DFT results

## SnGe3Te4(010) surface (space group #8), 10.6 Å slab
DFT-PBEsol results
surface energy γ: 0.4 J m⁻²

## Ni2Si(110) surface (space group #225), 9.4 Å slab
MACE-MPA-0 (machine-learned potential) results
surface energy γ: 1.6 J m⁻²

## GeSi5N8 (space group Pm), neutral N vacancy (site 6 of 8), 28-atom cell, from the pure elements
DFT-PBE results
defect formation energy: 5.2 eV

## LiAgF2 (space group I-42d), (110) surface, 7.3 Å film
PET-OMat-S (machine-learned potential) results
surface energy γ: 0.3 J m⁻²

## GaAlInP3 (space group P3m1), (11-20) surface, 7.9 Å film
PBEsol+D3(BJ) results
ionization energy: 5.5 eV

## Co2Fe5(110) surface (space group #12), 3.8 Å slab
PET-OMat-S (machine-learned potential) results
surface energy γ: 2.5 J m⁻²

## WS2, sheet
hybrid DFT (HSE06) results
calculated maximum bandgap in the neighbourhood of the Fermi energy: 2.455 eV
calculated energy separation between the highest filled and lowest empty states: 2.455 eV

## Ni2BaPAs(100) surface (space group #107), 4.0 Å slab
DFT-PBEsol results
average DOS within approximately ±0.2 eV of the Fermi level: 0.479 states/eV per atom